Computed values

gas-phase dissociative ionization e⁻ + RhMeF2 → RhMeF⁺ + F + 2 e⁻ by B2GP-PLYP-D3(BJ)//ωB97X-D3(BJ) (remark: not checked against measurements) → thermodynamic threshold (T = 0 K) 12.97 eV
gas-phase dissociative ionization e⁻ + SnF4(PMe3) → SnF3(PMe3) + F⁺ + 2 e⁻ by ωB97M-V//ωB97X-D3(BJ) (remark: not checked against measurements) → thermodynamic threshold (T = 0 K) 22.30 eV
dissociative attachment process e + GeH$_2$Cl$_2$ → H⁻ + GeHCl$_2$ in the gas phase by ωB97M-V//ωB97X-D3(BJ) (remark: not checked against measurements) → thermodynamic threshold (T = 0 K) 2.61 eV
gas-phase dissociative electron attachment e⁻ + AuMe2 → AuMe⁻ + CH3 by B2GP-PLYP-D3(BJ)//ωB97X-D3(BJ) (remark: not checked against measurements) → thermodynamic threshold (T = 0 K) 0.49 eV
gas-phase DEA channel IrF$_2$(NH$_2$) + e⁻ → IrF$_2$⁻ + NH$_2$ by CCSD(T)//ωB97X-D3(BJ) (remark: not checked against measurements) → thermodynamic threshold (T = 0 K) -0.08 eV
gas-phase dissociative ionization e⁻ + AcOtBu → OtBu⁺ (rearranged) + CH3CO + 2 e⁻, parent molecule: tert-butyl acetate by B2GP-PLYP-D3(BJ)//ωB97X-D3(BJ) (remark: this method's mean absolute error is over its lab check's limit) → thermodynamic threshold (T = 0 K) 9.98 eV
gas-phase dissociative electron attachment e⁻ + InMe2(dmae) → InMe(dmae) + CH3⁻, dmae: 2-dimethylaminoethoxo by ωB97M-V//ωB97X-D3(BJ) (remark: not checked against measurements) → thermodynamic threshold (T = 0 K) 2.76 eV
gas-phase dissociative ionization e⁻ + Sn(OH)(dmamp) → Sn(dmamp) + OH⁺ + 2 e⁻, dmamp: 1-dimethylamino-2-methyl-2-propoxo by ωB97M-V//ωB97X-D3(BJ) (remark: not checked against measurements) → thermodynamic threshold (T = 0 K) 17.18 eV
gas-phase dissociative electron attachment e⁻ + PH2Me → PHMe + H⁻ by ωB97M-V//ωB97X-D3(BJ) (remark: not checked against measurements) → thermodynamic threshold (T = 0 K) 2.68 eV
dissociative attachment process e + BrF$_4$ → F⁻ + BrF$_3$ in the gas phase by ωB97M-V//ωB97X-D3(BJ) (remark: not checked against measurements) → thermodynamic threshold (T = 0 K) -2.27 eV
gas-phase dissociative ionization e⁻ + Et2O → CH3CH2OCH2 + CH3⁺ + 2 e⁻, parent molecule: diethyl ether by PBE0-D3(BJ)//ωB97X-D3(BJ) → thermodynamic threshold (T = 0 K) 13.56 eV
gas-phase dissociative electron attachment e⁻ + SeMe(SiH3) → SeMe + SiH3⁻ by ωB97M-V//ωB97X-D3(BJ) (remark: not checked against measurements) → thermodynamic threshold (T = 0 K) 1.66 eV